Computed values

TiIrO4 (Cmmm), H_i (q = 0) center, supercell size: 24 atoms, reference: pure elements by LDA (remark: doubtful: it includes the strain energy of another functional's geometry) => E_f -0.8 eV